SnGe2Se6 [C2/m] / r2SCAN+rVV10 (remark: doubtful: it relaxed to a cell whose proportions differ from the given one's by over 8%; without LO-TO splitting) / highest zone-center phonon frequency: 282 cm-1